r2SCAN meta-GGA gives Li$_2$TaNbO$_6$ (lithium tantalum niobium oxide) (R3) a volume of 10.7 Å³ per atom.
Stillinger-Weber (force field) gives Zn5S3Te2 (C2) a volume of 23.3 Å³ per atom.